DFT results

At the r2SCAN meta-GGA level, AlCaCoO<sub>4</sub> in Pnma, orthorhombic shows a density of 4.80 g/cm³, an energy above competing phases of 43 meV/atom and a cohesive energy of 5.70 eV/atom. According to r2SCAN meta-GGA, CHfZr in Imma, orthorhombic has a formation energy of -0.75 eV per atom. According to r2SCAN meta-GGA, Cr<sub>3</sub>N<sub>2</sub>Pt<sub>2</sub> in P-3m1, trigonal has a largest atomic moment of 2.15 μB, a magnetisation of 0.00 T, a size of the spin polarisation at Fermi level of 0.00 % and a lead of parallel spins over the best other order of -368 meV per magnetic atom. According to r2SCAN meta-GGA, the (110) surface of AlGaNa<sub>2</sub>Se<sub>4</sub> in I-42m, tetragonal (remark: may be polar) has a surface energy of 0.94 J/m². According to r2SCAN meta-GGA, AuGaPd<sub>2</sub> in P4/mbm, tetragonal has a formation energy of -0.45 eV per atom. According to r2SCAN meta-GGA, the (100) surface of CaHf<sub>2</sub>La<sub>3</sub>O<sub>12</sub>Ru<sub>2</sub> in P1, triclinic has a surface energy of 1.39 J/m². At the r2SCAN+rVV10 level, Al<sub>2</sub>Te<sub>5</sub>Zn<sub>2</sub> in C2, monoclinic shows a net magnetic moment of 0.00 μB per atom. According to r2SCAN meta-GGA, the (001) surface of Sr2HoOsO6 in I4/m (remark: may be polar) has a surface energy of 1.32 J/m².